1. BiPb2SbO6 (R3, #146): r2SCAN+rVV10 mass per unit volume 9.24 g/cm^3, energy above the lowest-energy combination of other phases 56 meV/atom, E_coh 4.28 eV atom⁻¹
2. KFeO2 (I-42d): r2SCAN+U mass per unit volume 3.35 g/cm^3, energy above the lowest-energy combination of other phases 6 meV/atom
3. ZrLi2F6 (P-31m, #162): DFT-r2SCAN mass per unit volume 3.69 g/cm^3, energy above the lowest-energy combination of other phases -10 meV/atom, E_coh 5.26 eV atom⁻¹
4. AuCl3 (P2_1/c, #14): r2SCAN+D4 mass per unit volume 4.75 g/cm^3, energy above the lowest-energy combination of other phases -88 meV/atom; vs experiment: density = 4.67 g/cm³
5. TiZnBi2O6 (Cm, #8): vdW-DF3-opt2 mass per unit volume 7.45 g/cm^3, energy above the lowest-energy combination of other phases 38 meV/atom
6. TiMnLiI6 (R3, #146): r2SCAN+U+rVV10 mass per unit volume 4.81 g/cm^3, energy above the lowest-energy combination of other phases -5 meV/atom
7. Fe6Co3Sn7 (R-3m): DFT-PBE mass per unit volume 8.42 g/cm^3, energy above the lowest-energy combination of other phases 10 meV/atom, E_coh 4.19 eV atom⁻¹, N(EF) 0.34 per eV per atom
8. LiNbO3-type ZnPbO3 (R3c, #161): DFT-r2SCAN mass per unit volume 8.72 g/cm^3, energy above the lowest-energy combination of other phases 11 meV/atom, E_coh 3.78 eV atom⁻¹